DFT results

r²SCAN gives NbMo2Al (Fm-3m) a magnetization M of 0.0 μB/atom.

r²SCAN predicts that RuAsP (P2/m, monoclinic) has a magnetization M of 0.0 μB/atom.

r²SCAN gives CdKGeF7 (C2, monoclinic) a magnetization M of 0.0 μB/atom.

r²SCAN predicts that HgV2TeO8 (P-4) has a magnetization M of 0.0 μB/atom.

r²SCAN predicts that TaSeS (R3m) (remark: the magnetic order is undecided) has a magnetization M of 0.1 μB/atom.

PBEsol gives AlPdY2 (Fm-3m, cubic) a magnetization M of 0.0 μB/atom.

LDA gives Au2Y3 (P4/mbm, tetragonal) a magnetization M of 0.0 μB/atom.

HSE06 gives ZnMg2As2 (P42/nmc, tetragonal) a magnetization M of 0.0 μB/atom.

r2SCAN+rVV10 gives Hf4LiCs3S10 (Cm, monoclinic) a magnetization M of 0.0 μB/atom.

r²SCAN predicts that HgSrS2 (C2/m, monoclinic) has a magnetization M of 0.0 μB/atom.

r2SCAN+rVV10 gives KAsP2S6 (P21, monoclinic) a magnetization M of 0.0 μB/atom.

r²SCAN predicts that MgPbGe2O6 (C2/c, monoclinic) has a magnetization M of 0.0 μB/atom.

r2SCAN+rVV10 gives CsSrN3Cl2 (Pm, monoclinic) a magnetization M of 0.0 μB/atom.

optB86b-vdW predicts that Ga2Ca2O2Se3 (P-3m1, trigonal) has a magnetization M of 0.0 μB/atom.

HSE06 predicts that ScCO3F (Pmma, orthorhombic) has a magnetization M of 0.0 μB/atom.

r²SCAN predicts that Pb2K2S3 (P2/c, monoclinic) has a magnetization M of 0.0 μB/atom.

HSE06 predicts that bismoclite (bismuthyl chloride) has a magnetization M of 0.0 μB/atom.

r²SCAN predicts that PtPdLi2 (P63/mmc, hexagonal) has a magnetization M of 0.0 μB/atom.

r²SCAN gives Be2AuHf2 (P4/mbm, tetragonal) a magnetization M of 0.0 μB/atom.

r2SCAN+rVV10 gives Li2GeTe2 (Pmn21, orthorhombic) a magnetization M of 0.0 μB/atom.

r2SCAN+rVV10 predicts that SnMgLi2 (F-43m, cubic) has a magnetization M of 0.0 μB/atom.

r²SCAN gives Ni2CuSn (Fm-3m) a magnetization M of 0.0 μB/atom.

r2SCAN+rVV10 predicts that ZnMgSi2O6 (R-3, rhombohedral) has a magnetization M of 0.0 μB/atom.

r2SCAN+rVV10 gives Cd3O5H4 (P-3m1, trigonal) a magnetization M of 0.0 μB/atom.